DFT results

formula  symmetry  functional  remark  result
tetragonal InGaP2(112) [zincblende (110)]/cubic TlBr(110) stack  -  r2SCAN+rVV10  -  work of separation 0.622 J/m²; shortest distance across 2.65 Å; interface dipole 0.802 eV
cubic K2O(111)/ε-GaSe(0001) stack  -  r2SCAN+rVV10  -  work of separation 0.271 J/m²; shortest distance across 3.30 Å; interface dipole -1.95 eV
Pm-3m RbMnF3(100) on Fm-3m PbSe(100)  -  r2SCAN+rVV10 with HSE06 band edges  -  valence offset (film less substrate) -1.67 eV; conduction offset (film less substrate) 3.51 eV
P-31m Ta2N(0001) on Pm-3m Ti3InN(111), fit 2  -  r2SCAN+rVV10  -  work of separation 5.06 J/m²; shortest distance across 2.01 Å; contact potential 0.336 eV
CuGa3P2Te2  P-4m2  DFT (r2SCAN)  -  strain at the best match to InP(001) that keeps its symmetry 3.7 %; smallest cell that fits InP(001) within 2% 157 Å²; strain at the best simple match to InP(001) that keeps its symmetry 3.7 %; strain at the best simple match to InP(001) 3.7 %
CdSe(0001)/Ga interface  -  r2SCAN with HSE06 band edges  this method failed a lab check: a barrier's change between two contacts on one III–V crystal; this method failed a lab check: a barrier's change between two nitrides or other such compounds on Si or Ge  electron barrier -0.169 eV; hole barrier 1.58 eV
rhombohedral KLaO2(0001)/orthorhombic Cu2CdGeS4(010) stack  -  r2SCAN+rVV10  -  work of separation 0.258 J/m²; shortest distance across 3.38 Å; interface dipole -2.22 eV
In0.0625Ga0.9375Sb/Al0.25Ga0.75Sb on GaSb(001)  -  HSE06 + spin-orbit coupling  -  electron barrier from the first layer into the second 0.247 eV; hole barrier from the first layer into the second 0.134 eV; computed first layer's gap 0.499 eV; computed second layer's gap 0.880 eV